{"compound": "gaseous Zr(NH2)(NMe2)⁻", "system": "doublet, anion of: amido(dimethylamido)zirconium", "method": "ωB97X-D3(BJ)", "zero-point vibrational energy [eV]": 2.821}
{"compound": "(001)-oriented SnF4 surface", "system": "ligand transfer F* + Al(CH3)3 → CH3* + AlF(CH3)2, which hands CH3 to a top Sn atom (originally bonded to 6 F), 1.65 nm² cell", "method": "r²SCAN+rVV10", "d_C-Sn (new bond, product) [angstrom]": 2.10}
{"compound": "cubic Y2O3", "system": "Si dopant on an Y site (SiY), charge +1, C2 symmetry, atom: the defect's Si, with 4 O as neighbours", "method": "DFT (r2SCAN)", "on-site force constant along the stiffest axis (all other atoms fixed) [eV/Å²]": 37.1, "on-site force constant along the intermediate principal axis (all other atoms fixed) [eV/Å²]": 32.9, "minimum principal value of the onsite force-constant tensor Φ_ii (all other atoms clamped) [eV/Å²]": 32.0}
{"compound": "2H-MoS2", "space_group": "P63/mmc", "system": "F on S's site, 2H polytype, at the measured lattice, charge +1, atom: S with 3 Mo at 2.38 to 2.41 Å, 4.2 Å from the defect", "method": "DFT (r2SCAN)", "net Bader charge on S in the ground state [e]": -0.60, "Bader charge difference Δq of S (defective minus pristine crystal) [e]": 0.03}
{"compound": "parallel bilayer of BN with its upper layer shifted 1/6 of the cell's long diagonal from Ab Ab stacking", "system": "under a vertical pressure of 8 GPa, sites lettered from the bottom, anions in capitals, Ab Bc is at 1/3", "method": "r²SCAN+rVV10", "remark": "not checked against measurements", "energy (enthalpy) relative to Ab Bc stacking [meV per unit cell]": 49.38, "van der Waals gap (distance between facing atomic planes) [angstrom]": 3.035, "electrostatic potential step Δφ across the slab (vacuum above minus below) [mV]": 78.7}
{"compound": "parallel heterobilayer of PtSe2 on HfSe2 with AbC AbC stacking", "system": "sites lettered from the bottom, anions in capitals, strained to a common lattice", "method": "r²SCAN+rVV10", "remark": "not checked against measurements", "van der Waals gap (distance between facing atomic planes) [angstrom]": 3.037, "electrostatic potential step Δφ across the slab (vacuum above minus below) [mV]": -67.2, "in-plane rigid-layer mode frequency [cm⁻¹]": 15.8, "wavenumber of the rigid-layer breathing mode [cm⁻¹]": 25.4, "interlayer electron transfer (bottom to top) [×10¹² cm⁻²]": 2.89}
{"compound": "CsCl-type RuAl Σ3 (112)[1-10] symmetric tilt boundary with Si replacing Al", "system": "2.29 solute atoms per nm²", "method": "DFT (r2SCAN)", "remark": "the solute's site lies off the boundary plane", "shortest Si-Ru contact [angstrom]": 2.49, "shortest Si-Al contact [angstrom]": 2.95, "Si solute Bader net charge [e]": 0.58, "dilation normal to the GB plane relative to the clean GB [angstrom]": -0.03}
{"compound": "gas-phase reaction GaMe2(OiPr) + H2O → GaMe2(OH) + iPrOH", "method": "r²SCAN-D4//PBE0-D3(BJ)", "remark": "not checked against measurements", "298 K reaction enthalpy [kJ mol⁻¹]": 1.9}
{"compound": "BHOH* dissociation to BOH* + H* at the (111) surface of molybdenum", "method": "rev-vdW-DF2", "B–H distance in the transition state, breaking bond [angstrom]": 1.73, "modulus of the imaginary harmonic frequency of the transition structure on a rigid slab [cm⁻¹]": 422, "net Bader charge of the adsorbate at the transition state [e]": -0.89, "ZPE difference between transition state and initial state [eV]": -0.08}
{"compound": "amorphous In2O3", "system": "In atom (bonded to 6 O at 2.08 to 2.27 Å), defect-free, quenched sample 2", "method": "r²SCAN with semicore states", "remark": "such values missed their lab check, which had only other elements; a learned potential made the glass", "¹¹⁵In nuclear quadrupole coupling constant (C_Q) [MHz]": 226}
{"compound": "hydrogenated amorphous silicon carbonitride (SiCN:H) with 21% H (modelled as Si46N32C26H28)", "system": "reaction Si-C + NH3 → Si-NH2 + H-C of one molecule with one Si-C bond, at one 1.91 Å bond picked for a low product, with the attacked Si bonded to 2 N and 2 C, and the leaving C to 1 H and 3 Si at angles of 84°, 114° and 122° to the bond", "method": "r²SCAN+rVV10", "remark": "this method missed its lab check on reaction energies; the glass is a bond-switching model; this glass's gap and easiest reactions may be those of defects", "ΔG_rxn (25 °C, each gas at 1 bar) [eV]": -0.46, "ΔG_rxn (400 °C, each gas at 1 bar) [eV]": 0.22, "ΔG_rxn (900 °C, each gas at 1 bar) [eV]": 1.10}
{"compound": "reaction of SiH3N(CH3)2 with SiH2Cl2 to form SiH3SiHCl2 and HN(CH3)2 in the gas phase", "method": "ωB97X-D3(BJ)", "entropy of activation at 298 K and 1 bar (singlet pathway, from separated reactants) [J/(mol K)]": -170.0, "zero-point energy correction to the activation enthalpy from separated reactants (singlet pathway) [kJ mol⁻¹]": 10.9}
{"compound": "the reaction Si2H6* → 2 SiH3* on Ru(0001) precovered with 5.9 O per nm²", "system": "1.02 nm² cell", "method": "rev-vdW-DF2", "remark": "this method missed its lab check on clean surfaces' barriers", "E_a,rev (from separately adsorbed products) [eV]": 0.71, "apparent activation barrier, referenced to the gas-phase reactant [eV]": -3.42}
{"compound": "hydroxylated monoclinic HfO2(-111) slab carrying 2.3 bridging and 2.3 terminal OH groups per square nanometer", "system": "band of the O-C stretch of C bonded to Mo and O (the higher in wavenumber of 2 such; one mode per cell) at the reacting site after the step Mo(CO)6 → Mo(CO)5* + CO, 1.3 nm² cell", "method": "r²SCAN+rVV10", "remark": "the product may have lower forms", "mean bond distance of the stretching bonds [angstrom]": 1.164, "Cartesian interatomic force constant along the bond [eV/Å²]": 88.0}
{"compound": "reaction Nb(CH3)3Cl2(g) + 37/4 SiH2Cl2(g) → NbSi2(s) + 17/4 SiCl4(g) + 3 SiH3CH3(g) + 3 H2(g) + 7/2 HCl(g)", "method": "RPBE//rev-vdW-DF2", "remark": "this method missed its lab check, putting depositions too far uphill", "ZPE-uncorrected reaction energy (electronic energies only) [eV]": -0.59, "ΔG_rxn (200 °C, each gas at 1 bar) [eV]": -1.81, "ΔG_rxn (300 °C, each gas at 1 bar) [eV]": -2.03, "ΔG_rxn (400 °C, each gas at 1 bar) [eV]": -2.26}
{"compound": "Pt2Si", "space_group": "I4/mmm", "system": "Pt self-interstitial (Pt_{i})", "method": "RPBE", "remark": "not checked against measurements", "effective defect formation energy in the stoichiometric compound at 300 °C [eV]": 2.56}
{"compound": "polar o-HfO2 with 3.12% of the cations replaced by Sr and 1.56% of the O sites left vacant as compensation", "system": "clamped to the polar phase's (001) plane at +3% biaxial strain, in its own lowest orientation, one quasi-random Hf31SrO63 cell", "method": "HSE06 on r²SCAN+rVV10 geometries", "remark": "not checked against measurements", "total energy difference with respect to the Pca2_1 ferroelectric film [meV per formula unit]": -22.8}
{"compound": "β-Si3N4(0001) substrate with reactive-site densities of 6.0 NH2/nm² and 6.0 NH/nm²", "system": "reaction N-H* + Ti(OiPr)4 → N-Ti(OiPr)3* + iPrOH (first ligand exchange), 1.50 nm² cell", "method": "rev-vdW-DF2//r²SCAN+rVV10", "remark": "not checked against measurements", "binding energy before reaction (negative if bound) [eV]": -0.82, "reaction energy after desorption of the gaseous product, relative to the separated reactants [eV]": 0.12, "reaction energy from separated reactants to separated products, best site found [eV]": 0.01, "energy change from separated reactants to products still adsorbed on the surface [eV]": -0.29, "product desorption energy [eV]": 0.41}
{"compound": "neutral Ge atom interacting with a neutral I atom in vacuum", "system": "lowest electronic state found, relative to the separate atoms", "method": "scalar-relativistic Hartree-Fock", "remark": "not checked against measurements", "pair potential V(r) at r = 0.3 Å [eV]": 10102.0, "pair potential V(r) at r = 0.35 Å [eV]": 6839.1, "pair potential V(r) at r = 0.4 Å [eV]": 4821.7, "pair potential V(r) at r = 0.45 Å [eV]": 3390.3, "pair potential V(r) at r = 0.5 Å [eV]": 2444.9, "pair potential V(r) at r = 0.6 Å [eV]": 1378.1}
{"compound": "monoclinic (P21/c) ZrO2 with Er on 6.25% of the cation sites and compensating vacancies on 1.56% of the O sites", "system": "stress-free, one quasi-random Zr30Er2O63 cell", "method": "r²SCAN+rVV10", "mean static dielectric constant at fixed strain": 19.2, "lowest eigenvalue of the clamped static dielectric tensor": 16.2, "intermediate principal value of the clamped static dielectric tensor": 19.9, "highest principal static relative permittivity at constant strain": 21.6}
{"compound": "the reaction NiCp(NO)* → Ni(cyclo[CCHCHCHCH])(NO)* + H* on Al/Ni-terminated NiAl(110)", "method": "optB88-vdW//rev-vdW-DF2", "remark": "the same calculation in rev-vdW-DF2 missed its lab check", "E_TS − E_IS, with the adsorbed reactant as initial state [eV]": 1.66, "apparent activation barrier, referenced to the gas-phase reactant [eV]": -0.57}
{"compound": "bare Cu(111)", "system": "F atom (bonded to I, and to Cu of the surface; F-I 2.13 Å, F-surface Cu 2.12 Å; one of 2 alike) of intact adsorbed IF5, coverage 1.14 per nm²", "method": "r²SCAN on r²SCAN+rVV10 geometries", "remark": "partly dissociated, with a bond stretched by over 18%", "F Bader charge (ground state) [e]": -0.68, "Bader charge on F in the core-hole state, including the charge of the hole [e]": -0.05, "change in adsorbate Bader electron population from the ground state to the core-hole state (overestimates electron transfer)": 0.55}
{"compound": "gas-phase reaction PMe2(SH) → PMe2 + SH", "method": "a collision-limit estimate on PBE0-D3(BJ)", "remark": "not checked against measurements", "upper bound on log10(k∞/s⁻¹) at 200 °C": -14.2, "upper bound on log10(k∞/s⁻¹) at 300 °C": -8.6, "upper bound on log10(k∞/s⁻¹) at 400 °C": -4.7}
{"compound": "a parallel bilayer of SnSe2 on HfSe2 in AbC BcA stacking", "system": "sites lettered from the bottom, anions in capitals, strained to a common lattice", "method": "DFT (LDA)", "remark": "not checked against measurements", "valence band maximum with respect to the top-surface vacuum level [eV]": -5.806, "conduction band edge with respect to the vacuum level above the slab [eV]": -5.517}